Compound  Case  Functional  Remark  Harmonic free energy of adsorption at 10 Pa (200 °C) [eV]  Harmonic free energy of adsorption at 10 Pa (300 °C) [eV]  Harmonic free energy of adsorption at 10 Pa (400 °C) [eV]
CH₂CCHCCH adsorbed on the (010) surface of NiSi with mixed Ni/Si termination (lattice parameters b < a < c)  -  rev-vdW-DF2  this method missed its lab check on binding energies  -2.83  -2.49  -2.15
cyclo[C(CH₂CH₃)CH₂CH₂CH₂CH](ads) on IrAl(110), Al/Ir-terminated  -  r²SCAN+rVV10//rev-vdW-DF2  the same calculation in rev-vdW-DF2 missed its lab check on binding energies  -0.09  0.20  0.48
Zn(ads) on Rh(111)  -  optB88-vdW//rev-vdW-DF2  the same calculation in rev-vdW-DF2 missed its lab check on binding energies  -0.68  -0.48  -0.28
CO₂ adsorbed on the Al/Co termination of CoAl(110)  -  optB88-vdW//rev-vdW-DF2  the same calculation in rev-vdW-DF2 missed its lab check on binding energies  0.26  0.51  0.75
CO₂/Co(0001)  -  rev-vdW-DF2  this method missed its lab check on binding energies  0.79  0.97  1.16
SiH₃F/Mo(111)  -  optB88-vdW//rev-vdW-DF2  the same calculation in rev-vdW-DF2 missed its lab check on binding energies; some starts fell apart, so it may be short-lived  -0.28  -0.03  0.21
Al(CH3O)I2 adsorbed on Al-terminated Al3Ta(110)  -  RPBE//rev-vdW-DF2  the same calculation in rev-vdW-DF2 missed its lab check on binding energies  -0.47  -0.18  0.11
Ru(cod)(CO)3 adsorbed on Ru(0001)  cod: 1,5-cyclooctadiene  optB88-vdW//rev-vdW-DF2  the same calculation in rev-vdW-DF2 missed its lab check on binding energies; a ligand is bound by another atom than usual  -2.35  -2.01  -1.67